First-principles data

[r2SCAN meta-GGA] K₂Se₃ (potassium triselenide) in Cmc2₁, no. 36: density = 3.38 g/cm³, energy above competing phases = -30 meV/atom, cohesive energy = 2.81 eV/atom [expt.: density 3.31 g/cm³ (directly measured, not X-ray density)]